r2SCAN meta-GGA gives ordered CuGa0.5Al0.5S2 (I-4) a sulfur 3p occupation number per atom of 4.8 and an occupied S 3p band centre relative to the VBM of -4.27 eV.
r2SCAN+rVV10 predicts that Ba4N2HI (R-3m) has a V/N of 27.3 Å3/atom.
r2SCAN meta-GGA predicts that Ca3Rh2Zn3 (Cmcm) has a mean Bader charge on calcium atoms of 1.34 e, a mean Bader charge on rhodium atoms of -1.39 e and a mean Bader charge on zinc atoms of -0.42 e.
r2SCAN meta-GGA predicts that SrYGa3 (Cmcm) has a mean Bader atomic volume of strontium of 19.8 Å3, a mean Bader atomic volume of yttrium of 18.9 Å3 and a mean Bader atomic volume of gallium of 28.3 Å3.
r2SCAN+U gives usovite-type Ba2CaMnV2F14 a magnetic moment per atom of 0.00 Bohr magnetons per atom.
HSE06 hybrid DFT predicts that Cs2SiB4O9 (C2) has a calculated E_g (direct) of 6.44 eV and a calculated SOC-corrected band gap of 6.44 eV.
r2SCAN meta-GGA predicts that La2YIr4Ge3 (P-4m2) has an unscreened intraband plasma energy of 3.19 eV, a minimum unscreened plasma energy over polarizations of 3.08 eV, a lowest plasmon frequency of 14.91 eV, a solar absorptance α_s (opaque) of 52 %, a daylight transmission at 10 nm thickness of 25 % and a hyperbolic window width of 0.00 eV.
r2SCAN meta-GGA predicts that CoNi9Ga2 (P4/mmm) has a magnetisation μ_0M of 0.57 T and a spin polarization P at the Fermi energy of -61 %.
r2SCAN meta-GGA predicts that ordered YAs0.5P0.5 (P4/mmm) has a mean Bader charge on yttrium atoms of 1.85 e, a mean Bader charge on arsenic atoms of -1.82 e and a mean Bader charge on phosphorus atoms of -1.88 e.
r2SCAN+U gives CaMgMnCl6 (P42nm) a minimum Mg–Cl interatomic distance of 2.51 Å, a minimum Mn–Cl interatomic distance of 2.55 Å and a minimum Ca–Cl interatomic distance of 2.71 Å.
r2SCAN+rVV10 shifted to the HSE06 gap predicts that C3H4Cl2CuN2S (P21/c) has an E_onset (direct absorption, α = 1/μm) of 3.42 eV, a calculated energy difference ΔE (absorption onset minus band gap) of 0.07 eV, an E_onset (direct absorption, α = 10/μm) of 4.64 eV, a direct optical absorption coefficient α at λ = 589 nm of 0.00 per μm and a limiting efficiency of a 0.5-micrometre-thick solar cell based on the direct absorption spectrum of 1.3 %.
r2SCAN+rVV10 gives AuSn3Sb2 (Immm) a ρ × λ (worst axis) of 10.9 ×10⁻¹⁶ Ω m².
r2SCAN meta-GGA gives YAuIn3 (I4mm) a V/N of 24.3 Å3/atom.
GW (G0W0 from r2SCAN) gives Hf3ZrO8 (P-1) a calculated bandgap energy of 5.98 eV.
r2SCAN meta-GGA predicts that SrMg2Zn2Ga2 (R-3m) has a volume-normalised absorption cross-section of a small spherical particle in water over 400–700 nm of 11 μm²/μm³ and a volume-normalised absorption cross-section of a small spherical particle in water over 700–1350 nm of 4.4 μm²/μm³.
r2SCAN meta-GGA gives Y2ScCBi (P4/mmm) an imaginary part of the interband dielectric function at 0.5 eV of 28, an imaginary part of the interband dielectric function at 0.75 eV of 21, an imaginary part of the interband dielectric function at 1 eV of 21, an imaginary part of the interband dielectric function at 1.25 eV of 15, an imaginary part of the interband dielectric function at 1.5 eV of 14 and an imaginary part of the interband dielectric function at 2 eV of 8.0.
r2SCAN shifted to the HSE06 gap predicts that Li2SbBS4 (Pmn2_1) has a refractive index n_a at 589 nm of 3.99, a refractive index n along [010] at λ = 589 nm of 2.60 and a refractive index n in the crystallographic c direction at λ = 589 nm of 2.86.
r2SCAN+rVV10 gives Ag2SnTe2S (Cmc2_1) a main component V_zz of the EFG tensor at Ag of 3.00 ×10²¹ V/m², a η of the EFG at Ag of 0.35, a main component V_zz of the EFG tensor at Sn of -14.5 ×10²¹ V/m², a η of the EFG at Sn of 0.46, a main component V_zz of the EFG tensor at Te of 50.1 ×10²¹ V/m² and a η of the EFG at Te of 0.02.
r2SCAN meta-GGA gives ordered Sc2RhIn0.5Ga0.5 (R-3m) a rigidity modulus of 35.0 GPa, a Young's modulus (Y) of 94.9 GPa, a Poisson's ratio of 0.36, a crystal density of 6.40 g/cm3, a bulk modulus of 111 GPa and a universal elastic anisotropy index of 0.31.
r2SCAN+rVV10 gives C9H6AuClN3PS3 (P-1) an electron mass 19° off the [01−1] direction of 6.4 m0, an effective electron mass at 21° to the a direction of 8.1 m0 and an electron mass 8° off the [111] direction of 15 m0.
r2SCAN meta-GGA gives Sc2Mg2IrIn6 (P4/mmm) a ρ × λ (worst axis) of 41.8 ×10⁻¹⁶ Ω m².
r2SCAN meta-GGA gives AgCrHfS4 (Imma) a Cr spin moment magnitude (with SOC) of 2.79 μ_B.
r2SCAN meta-GGA gives ZrNiAu (I4mm) a V/N of 16.6 Å3/atom.
r2SCAN meta-GGA predicts that La2IrPdZn (P4/nmm) has an absolute value of eQV_zz/h at the zinc nucleus of 3.42 MHz and a highest NQR transition frequency for Zn of 1.03 MHz.
r2SCAN meta-GGA gives Cu2Cr3NbS8 (P222_1) a heat of formation of -0.95 eV atom⁻¹.
r2SCAN+rVV10 predicts that HgV2Te4 (C2/m) has a main component V_zz of the EFG tensor at V of -2.40 ×10²¹ V/m², a η of the EFG at V of 0.29, an absolute value of eQV_zz/h at the vanadium nucleus of 3.02 MHz and a highest NQR transition frequency for V of 0.641 MHz.
r2SCAN+U shifted to the HSE06 gap predicts that titanium sesquioxide (C2/m) has a 589 nm index of refraction with vibration direction nearly normal to (001) of 2.40, an index of refraction at 13° to the b-axis for a wavelength of 589 nm of 2.49 and a real part of the refractive index at 589 nm with the electric field 14° off the a axis of 2.52.
r2SCAN meta-GGA predicts that Lu3SnC (Pm-3m) has a N_5d(E_F) of Lu in states/(eV·Lu atom) of 0.62, a N_4f(E_F) of Lu in states/(eV·Lu atom) of 0.002, a N_5s(E_F) of Sn in states/(eV·Sn atom) of 0.006, a N_5p(E_F) of Sn in states/(eV·Sn atom) of 0.028 and a N_2p(E_F) of C in states/(eV·C atom) of 0.042.
r2SCAN meta-GGA gives TiCuIn (Cmcm) a magnetic moment per atom of 0.00 Bohr magnetons per atom.
r2SCAN meta-GGA gives BaGeSi3O9 (P-6c2) a rate of change of the band gap with pressure of 52.1 meV/GPa, a calculated dE_g/d ln V of -7.05 eV, a calculated rate of change of the minimum vertical gap with the natural logarithm of volume of -7.48 eV and a bulk modulus of 135 GPa.
r2SCAN meta-GGA gives HfTi2Nb (P4/mmm) (remark: metallic, and in good metals electrons carry most of the heat) a B/G ratio of 2.96, a longitudinal sound velocity v_L of 4.56 km/s, a transverse speed of sound of 2.20 km/s, a v_m of 2.47 km/s, a Debye temperature (Θ_D) of 276 K and a minimum lattice thermal conductivity of 0.70 W/m-K.
r2SCAN+rVV10 predicts that Cs3PtP2 (C2/c) has a heat of formation of -0.56 eV atom⁻¹.